First-principles data

r²SCAN run on amorphous ternary oxide containing gallium and zinc in a mole ratio of 1 to 1, H atom (neighbours Ga at 1.63 Å (which has 3 O), Zn at 1.88 Å (3 O); nearest O at 2.82 and 2.92 Å) at an O vacancy holding one H (charge -1; as H on metal; the missing O was bonded to 1 Ga and 2 Zn; nearest metals Ga at 1.7 Å, Zn at 2.0 Å, Zn at 2.3 Å, Zn at 2.8 Å and Ga at 3.6 Å) (remark: such values missed their lab check, which had only other elements; a learned potential made the glass; it may ionize in a larger cell; metals trap two of the electrons) finished: quadrupolar coupling C_Q(²H) = 0.067 MHz, η_Q = 0.29
G0W0@ωB97X-D3(BJ)//ωB97X-D3(BJ) run on gaseous RuClBr2, name: dibromochlororuthenium (remark: not checked against measurements) finished: vertical ionization energy from occupied level 1 (counted from the HOMO, degenerate levels as one) = 9.6 eV, vertical ionization energy from occupied level 2 (counted from the HOMO, degenerate levels as one) = 9.9 eV, vertical ionization energy from occupied level 3 (counted from the HOMO, degenerate levels as one) = 10.3 eV, vertical ionization energy from occupied level 4 (counted from the HOMO, degenerate levels as one) = 10.6 eV, vertical ionization energy from occupied level 5 (counted from the HOMO, degenerate levels as one) = 10.6 eV, vertical ionization energy from occupied level 6 (counted from the HOMO, degenerate levels as one) = 10.6 eV
HSE06-D3(BJ)//r2SCAN+rVV10 run on amorphous SiO2 with 4.1 OH per nm², reaction O-H* + O-Al(OiPr)2* → (O)2Al(OiPr)* + iPrOH (later ligand exchange; following O-H* + Al(OiPr)3 → O-Al(OiPr)2* + iPrOH; the grafted Al is bonded to one O and one OH of the surface), 1.45 nm² cell (remark: one patch of a glass that a learned potential made) finished: slab LUMO energy relative to vacuum after the reaction step (any gaseous product removed) = -1.57 eV
RPBE on rescaled r2SCAN geometries run on Ta2AlC (P6_3/mmc), F interstitial (F_i), lowest-energy site, F coordinated by 3 Al and 2 Ta, F from HF with H2 as by-product (remark: not checked against measurements) finished: solution energy E_sol excluding zero-point energy = 0.96 eV, ZPE-corrected solution energy (ZPE from r2SCAN) = 0.89 eV
HSE06-D3//r2SCAN+rVV10 run on HNMe2 adsorbed on bare zinc-blende ZnS(110), coverage 0.82 per nm², intact (remark: the same calculation in r2SCAN+rVV10 missed its lab check) finished: E_ads (negative for stable adsorption) = -1.47 eV
r²SCAN run on anosovite-type Ta3N5, N-site B (B_N), 4c Wyckoff site, 4 Ta neighbors, mean distance 2.14 Å finished: Q_Bader(B), q = +4 = 2.26 e
transition-state theory on rev-vdW-DF2//r2SCAN+rVV10 run on Si0.5Ge0.5 (100) with each dimer carrying OH on its Si atom and H on its Ge atom, alternating from one side of the row to the other, reaction O-H* + ZnEt2 → O-ZnEt* + C2H6 (first ligand exchange), 1.22 nm² surface cell (remark: r2SCAN+rVV10 missed its lab check on barriers; one random arrangement of the alloy) finished: lg(r/s⁻¹) per free surface site, gas → TS, 1 Torr, 100 °C = -1.5, lg(r/s⁻¹) per free surface site, gas → TS, 1 Torr, 200 °C = -1.2, lg(r/s⁻¹) per free surface site, gas → TS, 1 Torr, 300 °C = -1.0, lg(r/s⁻¹) per free surface site, gas → TS, 1 Torr, 400 °C = -0.8, common logarithm of the rate constant in s⁻¹ for the adsorbed reactant to cross the barrier at 100 °C = 3.6, common logarithm of the rate constant in s⁻¹ for the adsorbed reactant to cross the barrier at 200 °C = 5.6
r²SCAN run on 2H-MoS2, C–C defect pair (C_S–C_S), 2H polytype, at the measured lattice, charge -2, D3h symmetry, local vibrational mode: the highest of 4, shared by the defect's C and C finished: ¹²C→¹³C isotope shift of the harmonic frequency with both defect C atoms substituted = -26.2 cm^-1
B3LYP-D4/C-PCM run on second intermediate in the aqueous cleavage of the Si-N bond of Si(NH2)(OH)2-NH2 (a cluster model of silicon nitride) by F⁻ with NH4⁺, 3 further explicit waters, etchant at 1 mol/L, its parts already together, associative path; at this point: adduct finished: Si–N distance to the leaving group = 1.977 Å, interatomic distance between Si and F in the new bond = 1.716 Å, angle between the newly formed bond and the leaving-group bond = 179 degrees
r2SCAN ΔSCF on r2SCAN+rVV10 geometries run on bare β-Si3N4 (0001) surface, C atom (bonded to 3 C) of intact adsorbed Ru(EtCp)2, coverage = 0.67/nm2 (remark: not checked against measurements; the surface is metastable, as it has a lower form; partly dissociated, with a bond stretched by over 18%) finished: initial-state part of the C 1s shift (relative to C bonded to 3 C and Ru in gaseous Ru(EtCp)2) = 1.99 eV
HISS run on S vacancy near the interface of amorphous HfO2 on one-layer MoS2, 1.5 Å into the monolayer MoS2 from interface 2, total charge 0, reaction: the S vacancy + H2 → 2 H on its cations (remark: one path at one site in one model; not checked against measurements) finished: total-energy change from initial to final state = -0.47 eV
rev-vdW-DF2 on r2SCAN+rVV10 geometries run on Zn2SiO4 (amorphous), reaction Zn-O + H2 → Zn-H + H-O of one molecule with one Zn-O bond, for one 3.36 Å bond chosen for a low-energy transition state, attacked Zn bonded to 3 O, leaving O bonded to 1 Si and 2 Zn at 65°, 113° and 139° to that bond (remark: not checked against measurements; a learned potential made the glass; other bonds change too; the search is unsure in glasses with a metal; counted from a lower form of the glass) finished: ΔE(free molecule + empty glass → pre-reaction complex) = -0.21 eV